DFT results

Compound; Case; Functional; Result
gaseous Al(hfac); name: (hexafluoroacetylacetonato)aluminium; ωB97X-D3(BJ); "Hirshfeld charge of the aluminum atom 0.19 e; Hirshfeld charge on the hexafluoroacetylacetonato ligand -0.19 e"
gaseous AlBr3(SMe2)⁺; doublet, cation of: tribromo(dimethyl sulfide)aluminium; ωB97X-D3(BJ); "Hirshfeld charge of the aluminum atom 0.37 e; lowest Hirshfeld partial charge on any Br atom -0.09 e; max. Hirshfeld charge on one Br atom 0.09 e; Hirshfeld charge on the dimethyl sulfide ligand 0.52 e; Hirshfeld ρ_s(Al) 0.01; minimum Hirshfeld atomic spin population ρ_s(Br) 0.00"
gaseous AlHEt⁺; singlet, cation of: ethylhydridoaluminium; ωB97X-D3(BJ); "Hirshfeld charge of the aluminum atom 0.99 e; q_Hirshfeld(terminal H on central Al) -0.06 e; sum of Hirshfeld atomic charges over the CH2CH3 ligand 0.07 e"
gaseous AlMe(OH)⁺; singlet, cation of: hydroxo(methyl)aluminium; ωB97X-D3(BJ); "Hirshfeld charge of the aluminum atom 1.04 e; Hirshfeld charge of the methyl ligand 0.07 e; OH group charge (Hirshfeld) -0.11 e"